Computed values

PBE0-D3(BJ)//ωB97X-D3(BJ) gives the reaction NbCl$_{5}$(CO)(g) + e⁻ → NbCl$_{4}$(CO)⁺(g) + Cl⁻(g) + e⁻ (remark: not checked against measurements) a thermochemical threshold energy at 0 K of 7.10 eV.
RPBE//rev-vdW-DF2 gives CH$_{2}$NH adsorbate on TaSi$_{2}$(10$\bar{1}$2), Si-terminated (remark: the same calculation in rev-vdW-DF2 missed its lab check on binding energies; the surface itself rearranges) a harmonic free energy of adsorption at 10 Pa (200 °C) of 0.18 eV, a harmonic free energy of adsorption at 10 Pa (300 °C) of 0.46 eV and a harmonic free energy of adsorption at 10 Pa (400 °C) of 0.73 eV.